Calculated properties

transition-state theory on PBE0-D3(BJ) predicts that the gas-phase reaction V(OEt)4 → V(OH)(OEt)3 + C2H4 (remark: not checked against measurements) has a lg(k∞/s⁻¹) at T = 200 °C of -14.7, a lg(k∞/s⁻¹) at T = 300 °C of -9.8 and a lg(k∞/s⁻¹) at T = 400 °C of -6.3.
transition-state theory on ωB97M-V//PBE0-D3(BJ) gives the gas-phase reaction SnH3(NEt2) → SnH2 + HNEt2 (remark: not checked against measurements) a lg(k∞/s⁻¹) at T = 200 °C of -8.0, a lg(k∞/s⁻¹) at T = 300 °C of -4.2 and a lg(k∞/s⁻¹) at T = 400 °C of -1.6.
transition-state theory on PBE0-D3(BJ) predicts that the gas-phase reaction SeH(vinyl) → Se + C2H4 (remark: not checked against measurements; the products need a change of spin) has a lg(k∞/s⁻¹) at T = 200 °C of -5.7, a lg(k∞/s⁻¹) at T = 300 °C of -2.4 and a lg(k∞/s⁻¹) at T = 400 °C of 0.0.
transition-state theory on PBE0-D3(BJ) predicts that the gas-phase reaction Si2H6 → SiH(SiH3) + H2 (remark: not checked against measurements; the saddle lies below the separated products) has a lg(k∞/s⁻¹) at T = 200 °C of -9.3, a lg(k∞/s⁻¹) at T = 300 °C of -4.5 and a lg(k∞/s⁻¹) at T = 400 °C of -1.4.
transition-state theory on ωB97M(2)//PBE0-D3(BJ) gives the gas-phase reaction SeH(NHMe) → Se + MeNH2 (remark: not checked against measurements; the products need a change of spin) a lg(k∞/s⁻¹) at T = 200 °C of -3.5, a lg(k∞/s⁻¹) at T = 300 °C of -0.5 and a lg(k∞/s⁻¹) at T = 400 °C of 1.5.
transition-state theory on ωB97M-V//PBE0-D3(BJ) predicts that the gas-phase reaction Sr(NMe2)2 → SrH(NMe2) + MeN=CH2 (remark: not checked against measurements; the saddle lies below the separated products) has a lg(k∞/s⁻¹) at T = 200 °C of 1.9, a lg(k∞/s⁻¹) at T = 300 °C of 5.0 and a lg(k∞/s⁻¹) at T = 400 °C of 6.5.
transition-state theory on r²SCAN-D4//PBE0-D3(BJ) gives the gas-phase reaction AlH2(NHMe) → AlH3 + HN=CH2 (remark: not checked against measurements; the saddle lies below the separated products) a lg(k∞/s⁻¹) at T = 200 °C of -6.3, a lg(k∞/s⁻¹) at T = 300 °C of -2.2 and a lg(k∞/s⁻¹) at T = 400 °C of 0.6.
transition-state theory on ωB97M-V//PBE0-D3(BJ) gives the gas-phase reaction GeCl3(OtBu) → GeCl3(OH) + Me2C=CH2 (remark: not checked against measurements) a lg(k∞/s⁻¹) at T = 200 °C of -7.9, a lg(k∞/s⁻¹) at T = 300 °C of -4.1 and a lg(k∞/s⁻¹) at T = 400 °C of -1.4.
transition-state theory on ωB97M-V//PBE0-D3(BJ) predicts that the gas-phase reaction Zr(NEt2)(OMe)3 → ZrH(OMe)3 + EtN=CHMe (remark: not checked against measurements; the saddle lies below the separated products) has a lg(k∞/s⁻¹) at T = 200 °C of -4.6, a lg(k∞/s⁻¹) at T = 300 °C of -1.6 and a lg(k∞/s⁻¹) at T = 400 °C of 0.6.
transition-state theory on ωB97M(2)//PBE0-D3(BJ) predicts that the gas-phase reaction Hf(OMe)3(OiPr) → Hf(OH)(OMe)3 + propene (remark: not checked against measurements) has a lg(k∞/s⁻¹) at T = 200 °C of -16.2, a lg(k∞/s⁻¹) at T = 300 °C of -10.9 and a lg(k∞/s⁻¹) at T = 400 °C of -7.2.
transition-state theory on ωB97M(2)//PBE0-D3(BJ) predicts that the gas-phase reaction Al(OtBu)3 → Al(OH)(OtBu)2 + Me2C=CH2 (remark: not checked against measurements) has a lg(k∞/s⁻¹) at T = 200 °C of -13.8, a lg(k∞/s⁻¹) at T = 300 °C of -8.9 and a lg(k∞/s⁻¹) at T = 400 °C of -5.4.
transition-state theory on ωB97M(2)//PBE0-D3(BJ) predicts that the gas-phase reaction Zn(NMe2)2 → ZnH(NMe2) + MeN=CH2 (remark: not checked against measurements) has a lg(k∞/s⁻¹) at T = 200 °C of -6.4, a lg(k∞/s⁻¹) at T = 300 °C of -2.8 and a lg(k∞/s⁻¹) at T = 400 °C of -0.3.